According to r2SCAN+rVV10, (3-aminopropyl)triethoxysilane adsorbed on amorphous SiO2 with 4.1 Si-CH3 per nm² (molecularly adsorbed at 0.69 per nm²) (remark: one small patch, and a learned potential made the glass) has a length of the shortest N-H···O H-bond, measured from the adsorbate H atom to the acceptor of 2.21 Å.